[r²SCAN] SrBr2 in Pnma, (201) surface: surface formation energy = 0.17 J/m²
[r²SCAN] In2Ta2O5 in P21/c, No. 14, non-spin-polarized: heat of formation = -2.29 eV per atom
[r²SCAN] Fe2Co in P-3m1, No. 164: heat of formation = -0.16 eV per atom
[r²SCAN] Hf2TiN in Immm: bulk elastic modulus = 166 GPa
[r²SCAN] V6Mo3C8 in P63/mcm, No. 193: heat of formation = -0.35 eV per atom
[r²SCAN+rVV10] CaMoO3 in P-1, No. 2: heat of formation = -2.57 eV per atom; vs measured: CaMoO3 (Pnma): formation enthalpy = -299.4 kcal/mol (298 K)
[r²SCAN] Ba2Fe3O7 in Cmc21, No. 36: mean atomic volume = 19.1 Å3/atom
[r²SCAN] rock-salt thulium antimonide (remark: 4f levels left out): computed band gap = 0.00 eV
[r²SCAN] antifluorite beryllium carbide: heat of formation = -0.29 eV per atom; vs measured: formation enthalpy = -117.2 kJ/mol (298 K)
[HSEsol] In4C4PH12ClF12 in F-43m, No. 216: computed smallest direct gap = 0.69 eV, computed band gap including spin-orbit coupling = 0.56 eV, theoretical density = 3.68 g/cm3, decomposition energy (negative if stable) = 68 meV per atom
[r²SCAN] Au2Al in Pnma, No. 62: theoretical density = 14.01 g/cm3, E_coh = 3.75 eV per atom, D(EF) = 0.208 per eV per atom
[r²SCAN] Zn3InSi in P4/mmm, No. 123: net magnetization = 0.00 Bohr magnetons per atom
[the RPA on a reaction (on r²SCAN's orbitals)] FePt2Cu in P4/mmm: energy released on reaction with solid S (RPA) = 0.65 eV per S atom
[r²SCAN] Mn3Co2Ga in Cmmm: bulk elastic modulus = 126 GPa
[r²SCAN+U] NbV2O6 in Pca21, No. 29: heat of formation = -2.71 eV per atom
[r²SCAN+rVV10] Rb6Cu4Pd5S12 in C2/m, No. 12: heat of formation = -0.75 eV per atom